Calculated properties

Within r²SCAN with semicore states, a Ga atom (bonded to 5 O at 1.82 to 2.03 Å) in amorphous InGaO_x (In/Ga = 1/5) (no defects, quench #5) (remark: such values missed their lab check; a learned potential made the glass) is found to have a quadrupole coupling C_Q of ⁷¹Ga of -13.2 MHz.
Within HSE06 on r²SCAN geometries, a Ga atom (bonded to 4 O; 3.69 Å from the defect) at an O vacancy holding one H (charge -1; as H on metal; the missing O was bonded to 1 In, 1 Ga and 1 Zn; nearest metals Zn at 1.7 Å, In at 2.0 Å, Ga at 2.6 Å, Ga at 3.4 Å and Ga at 3.6 Å) in amorphous InGaZnO4 (cooled at 3 K/ps) (remark: such values missed their lab check; a learned potential made the glass; metals trap two of the electrons, and in HSE06 such forms are almost never as stable as charge +1) is found to have a quadrupole coupling C_Q of ⁷¹Ga of 15.1 MHz.
Within r²SCAN with semicore states, a Ga atom (bonded to 4 O at 1.82 to 1.89 Å) (the higher in coupling of 2 such) in a-In–Ga–Zn–O with cation ratio In:Ga:Zn = 1:3:2 (no defects, quench #8) (remark: such values missed their lab check; a learned potential made the glass) is found to have a quadrupole coupling C_Q of ⁷¹Ga of 16.5 MHz.
Within DFT-r2SCAN, a Ga atom (bonded to 4 O; 3.39 Å from the defect) at an O vacancy holding one H (charge -1; as H on metal; the missing O was bonded to 2 In and 1 Ga; nearest metals In at 1.9 Å, In at 2.1 Å, Ga at 2.4 Å, Ga at 3.3 Å and Ga at 3.4 Å) in a-In–Ga–Zn–O with cation ratio In:Ga:Zn = 3:2:1 (remark: such values missed their lab check; a learned potential made the glass; it may ionize in a larger cell; metals trap two of the electrons, and in HSE06 such forms are almost never as stable as charge +1) is found to have a quadrupole coupling C_Q of ⁷¹Ga of 23.7 MHz and a field-gradient asymmetry η of 0.61.
A Ga atom (bonded to 5 O; 2.84 Å from the defect) at an O vacancy holding one H (charge +1; as H on metal; the missing O was bonded to 2 In and 2 Ga; nearest metals In at 1.9 Å, Ga at 2.0 Å, In at 2.1 Å, Ga at 2.9 Å and Ga at 3.6 Å) in amorphous In-Ga oxide (In:Ga = 2:1) was studied in DFT-r2SCAN (remark: such values missed their lab check; a learned potential made the glass; includes a lasting rearrangement of the glass; the sign means little, as η is near 1), where its quadrupole coupling C_Q of ⁷¹Ga equals -17.9 MHz and its field-gradient asymmetry η equals 1.
Within LAK on r²SCAN geometries, a Ga atom (bonded to 4 O; to 5 O without the defect; 2.43 Å from the defect) at an O vacancy (charge +2; the missing O was bonded to 3 Ga; nearest metals Ga at 1.7 Å, Ga at 2.4 Å, Ga at 2.7 Å, Ga at 2.9 Å and Ga at 3.2 Å) in amorphous GaZnO_x (Ga/Zn = 5/1) (remark: such values missed their lab check; a learned potential made the glass) is found to have a quadrupole coupling C_Q of ⁷¹Ga of 21.5 MHz.
Within r²SCAN with semicore states, a Ga atom (bonded to 5 O at 1.86 to 2.08 Å) in amorphous GaZnO_x (Ga/Zn = 1/1) (no defects, quench #4) (remark: such values missed their lab check; a learned potential made the glass) is found to have a quadrupole coupling C_Q of ⁷¹Ga of 7.4 MHz.
A Ga atom (bonded to 4 O; 3.09 Å from the defect) at interstitial H (charge +1; as a hydroxyl; nearest metals Zn at 2.4 Å, Zn at 2.5 Å, Zn at 2.7 Å, Zn at 2.8 Å and Ga at 3.1 Å) in a-In–Ga–Zn–O with cation ratio In:Ga:Zn = 3:1:2 was studied in DFT-r2SCAN (remark: such values missed their lab check; a learned potential made the glass), where its quadrupole coupling C_Q of ⁷¹Ga equals 17.4 MHz and its field-gradient asymmetry η equals 0.48.